- α-Al2O3 [R-3c], Mg on Al's site next to a vacancy of O, charge 0, spin 1/2, about C1 symmetry, nucleus: Al with 5 O at 1.79 to 1.98 Å, 3.72 Å from the atom with the most spin: DD-PBE0 on HSE06 geometries aluminum-27 nuclear quadrupole coupling eQV_zz/h 5.83 MHz, local spin population from Voronoi analysis 0.104 electrons
- wurtzite AlN, P_{N} defect, charge +3, spin 1/2, about C1 symmetry, nucleus: Al with 3 N at 1.82 to 1.87 Å and 1 P at 2.22 Å, 2.22 Å from the atom with the most spin: DD-PBE0 on HSE06 geometries (remark: a lower, rearranged state exists) aluminum-27 nuclear quadrupole coupling eQV_zz/h 11.0 MHz, local spin population from Voronoi analysis 0.001 electrons